Within r²SCAN+rVV10, orthorhombic TiGe₂(010) grown on orthorhombic Si₂N₂O(010) (remark: this method failed a lab check: work of separation) is found to have a work of separation of 1.84 J m-2.
a Hf₃Si₂/Si(111) Schottky junction, with Ag segregation was studied in r²SCAN, where its interfacial energy equals 1.07 J m-2.
Within r²SCAN with HSE06 band edges, a Zn₃Os gate electrode on SiO₂ (remark: a learned potential made the glass; doubtful) is found to have a φBp of 5.384 eV.
Ti(0001) in contact with Hf-terminated SrHfO₃(010) was studied in r²SCAN+rVV10 (remark: this method failed a lab check: a work of adhesion's change between two substrates), where its work of separation equals 2.30 J m-2, its adhesion work (no more than twice the surface energy of the metal) equals 2.30 J m-2 and its wetting angle equals 92 degrees.